Computed values

- cubic Rh (rhodium) [Fm-3m], Mn solute atom at the (111) surface, unreconstructed, with the B step (close-packed, with a triangular microfacet), on the vicinal (332) surface with terraces 12.3 Å wide, one Mn per 8.0 Å of step, with Mn as an adatom on the terrace, in an hcp hollow: LDA on rescaled PBEsol geometries Mn site moment, m(Mn) 3.8 Bohr magnetons
- cubic Ir (iridium) [Fm-3m], Mn solute atom at the (111) surface, unreconstructed, with the B step (close-packed, with a triangular microfacet), on the vicinal (332) surface with terraces 12.5 Å wide, one Mn per 8.1 Å of step, with Mn in place of a top-layer Ir atom at the step's foot: r2SCAN+rVV10 on rescaled PBEsol geometries Mn site moment, m(Mn) 3.6 Bohr magnetons
- cubic Co (cobalt) [Fm-3m], Mn on one Co site paired with F displaced from the center of a second, vacant Co site, 108-site supercell, 4.25 Å apart, on lattice sites 3.51 Å apart, sharing no host neighbours, F beside 4 Co: DFT-r2SCAN Mn site moment, m(Mn) 3.42 Bohr magnetons, F site moment, m(F) 0.09 Bohr magnetons
- cubic NbC (niobium carbide) [Fm-3m], substitutional Mn on the Nb site (MnNb): PBEsol on r2SCAN geometries Mn site moment, m(Mn) 2.37 Bohr magnetons
- hexagonal Ti2AlN [P63/mmc], Mn interstitial (Mn_i): PBEsol on r2SCAN geometries Mn site moment, m(Mn) 1.26 Bohr magnetons
- ZrB2 [P6/mmm], Mn migration by the interstitial mechanism: DFT-r2SCAN magnetic moment of Mn in the lowest-energy state 2.01 Bohr magnetons, relaxation volume Ω_rel of the lowest-energy state 23.7 Å³, shortest Mn–B interatomic distance in the most stable configuration 1.93 Å
- W [Pm-3n], Mn on W's site, the lowest of the inequivalent sites: PBEsol on r2SCAN geometries Mn site moment, m(Mn) 0.34 Bohr magnetons
- tetragonal CuAl2 (copper dialuminide) [I4/mcm], pair of Mn atoms, each substituting for Cu,, θ phase structure, 96-site supercell, 4.84 Å apart, on lattice sites 4.79 Å apart, sharing 1 host neighbour, antiparallel moments: DFT-r2SCAN (remark: the functionals find different magnetic states) Mn site moment, m(Mn) 2.80 Bohr magnetons
- hexagonal Ru (ruthenium) [P63/mmc], Mn solute atom at the (0001) surface, unreconstructed, with the B step (close-packed, with a triangular microfacet), on the vicinal (01-19) surface with terraces 10.5 Å wide on average, between A and B steps in turn, one Mn per 8.1 Å of step, with Mn in place of a top-layer Ru atom in the terrace's middle: RPBE on rescaled PBEsol geometries Mn site moment, m(Mn) 3.4 Bohr magnetons
- V2AlC [P63/mmc], Mn migration by the vacancy mechanism, on Al's site, paired with a vacancy of Al: DFT-r2SCAN magnetic moment of Mn in the lowest-energy state 3.59 Bohr magnetons, relaxation volume Ω_rel of the lowest-energy state 0.1 Å³, shortest Mn–V interatomic distance in the most stable configuration 2.73 Å, shortest Mn–Al interatomic distance in the most stable configuration 2.83 Å